[DFT-r2SCAN] 4H-carborundum, F_i–O_i pair, 4H polytype, charge -1, on the C site with 4 Si at 1.88 to 1.90 Å (remark: such values missed their lab check): C 1s initial-state CLS (binding-energy scale, perfect-crystal reference) of one atom at a distance of 4.3 Å from the defect centre = -0.61 eV